DFT results

Compound, Space group, Functional, Result
Rh, Fm-3m, r²SCAN, depth of absorption at 30.4 nm by TDDFT 12.2 nm; depth of absorption at 58.4 nm by TDDFT 3.7 nm; reflectance at 30.4 nm by TDDFT 2.14 %; reflectance at 58.4 nm by TDDFT 27.1 %
tetragonal RhU2C2, #139, r²SCAN, largest atomic moment 1.18 μB; magnetisation 0.41 T; size of the spin polarisation at Fermi level 73 %; lead of parallel spins over the best other order 22 meV per magnetic atom